| Compound | Space group | Theory | Remark | Calculated band gap [eV] |
|---|---|---|---|---|
| monoclinic BaBiO3 | No. 12 | HSE06 with spin-orbit coupling | - | 0.6 |
| trigonal C1 Dy2 N2 O2 | No. 164 | DFT-HSE06 | 4f levels left out | 5.2 |
| tetragonal Ba1 La1 O6 Ti2 | No. 123 | DFT-r2SCAN | - | 0.0 |
| orthorhombic Al1 Hg2 Li1 Te4 | No. 31 | r²SCAN+rVV10 | - | 1.2 |